Crystal; System; Theory; Remark; Initial-state Zn 1s binding-energy shift (relative to its element's mean in the defect-free film) [eV]; Initial-state Zn 1s binding-energy shift (relative to the same atom without the defect) [eV]
a-InGaZnO4; "Zn atom (bonded to 4 O; 3.48 Å from the defect) at interstitial H (charge -1; as H on metal; nearest metals Zn at 1.7 Å, Zn at 1.8 Å, Ga at 3.0 Å, Ga at 3.0 Å and Zn at 3.2 Å)"; r2SCAN; "not checked against measurements; a learned potential made the glass; usually not the lowest form at this charge; without the cell's charged background, about 0.2 eV higher per unit of positive charge; with the core hole its sign may differ"; 0.07; -0.05